Calculated properties

Task: estimate the transition-state theory on RPBE//r2SCAN+rVV10 result for the etch step (*Si)2(*SiF)GeF + HF(g) → (*Si)(*SiF)GeF2 + *SiH (HF breaking the Ge-Si back bond; Ge in place of the reacting Si atom) on Si(100)-(2×1) passivated with one F per dimer atom (two per dimer) (1.18 nm² slab cell) (remark: r2SCAN+rVV10 missed its lab check on barriers).
Answer: log10 of the rate per vacant site in s⁻¹ for barrier crossing from the gas phase, 1 Torr and 25 °C -23.7, log10 of the rate per vacant site in s⁻¹ for barrier crossing from the gas phase, 1 Torr and 250 °C -12.3 and log10 of the rate per vacant site in s⁻¹ for barrier crossing from the gas phase, 1 Torr and 600 °C -6.1

Task: estimate the PBEsol + Landauer transport result for the MnP-type NiSi (111) twin boundary with Cl in place of Si (GB solute coverage = 2.63 atoms nm⁻²) (remark: the same calculation in r2SCAN missed its lab check on pure metals' clean boundaries; may not be converged).
Answer: RA_doped − RA_clean 0.58 fΩ m², areal resistance 2.05 fΩ m², average reflection probability R 56.0 % and Landauer conductance per unit area 0.2729 ×10¹⁵ S/m²

Q: What does ωB97M-V//r2SCAN+rVV10 give for SiPh(OMe)3 adsorbed on hydroxylated monoclinic HfO2(-111), with 2.3 terminal OH and 2.3 bridging OH per nm² (0.76 intact molecules per nm²) (remark: not checked against measurements)?
A: The adsorption energy, defined as E(adsorbate/surface) − E(surface) − E(free adsorbate) is -2.49 eV.

Q: What does B2GP-PLYP-D3(BJ)//ωB97X-D3(BJ) give for the gas-phase dissociative electron attachment e⁻ + Re(O)Me → ReO + CH3⁻ (remark: not checked against measurements; a ground state's spin is unsure; lacks the spin-orbit correction)?
A: The 0 K thermochemical threshold energy is 3.27 eV.

Q: What does DFT (PBEsol) give for the band of the rock of NH2 bonded to Si (5 modes per cell) at the reacting site before the step N-H* + Hf(NEtMe)4 → N-Hf(NEtMe)3* + HNEtMe on (0001) face of beta-Si3N4 carrying 6.0 NH2 sites and 6.0 NH sites per nm² (1.5 nm² per periodic cell) (remark: not checked against measurements; rough, from few k-points)?
A: The IR intensity per cell summed over both in-plane directions is 550 km/mol.

Task: estimate the r2SCAN meta-GGA result for Cl substituting for Si at the (211) twin boundary in C11b MoSi2 (solute replacing Si at 3.4 Å from the GB plane, coverage of 1 atom per 0.85 nm²) (remark: not checked against measurements).
Answer: segregation energy from substitutional solution in the MoSi2 bulk (negative when the solute is bound) 0.12 eV

Task: estimate the HSE06 on r2SCAN geometries result for β-Ga2O3 (C2/m) with 8.33% Ti occupancy of the Ga sublattice (N_Ti = 3.2×10²¹ cm⁻³) (r2SCAN cell dimensions of the dopant-free crystal, periodic neutral dopants on 6-coordinate sites with O ligands, spin-orbit effects excluded) (remark: not checked against measurements; other states lie between the host-like edges).
Answer: calculated gap between occupied and unoccupied bands of the doped supercell at the sampled k-points 1.380 eV

Task: estimate the transition-state theory on rev-vdW-DF2 result for a Zn monomer on the bare TiN(111) surface with Ti termination (remark: the same calculation in r2SCAN+rVV10 missed its lab check on barriers; the program warned about an electronic state).
Answer: single-path hopping rate in the most favourable direction at 25 °C 1.6e+10 s⁻¹ and single-path hopping rate in the most favourable direction at 100 °C 4.2e+10 s⁻¹